DFT results

* (130)-oriented Os<sub>2</sub>Ir surface (Cmcm): r2SCAN meta-GGA workfunction 5.2 eV
* (103)-oriented MoZn<sub>5</sub> surface (Immm): r2SCAN meta-GGA workfunction 4.5 eV
* HfAs (Cmcm), (170) surface: r2SCAN meta-GGA workfunction 4.2 eV
* (01-12)-oriented Mn<sub>5</sub>Fe surface (P-3m1): r2SCAN meta-GGA workfunction 4.3 eV
* Cr3Au5 (Cmmm), (110) surface: r²SCAN+rVV10 workfunction 4.7 eV
* (111)-oriented DyAl surface (Pm-3m): r2SCAN meta-GGA workfunction 3.7 eV
* (40-1)-oriented CaLa<sub>8</sub>Ir<sub>4</sub> surface (C2/m): r2SCAN meta-GGA workfunction 2.6 eV
* (023)-oriented VCr<sub>2</sub>C surface (Cmcm), without spin polarization: r2SCAN meta-GGA workfunction 4.6 eV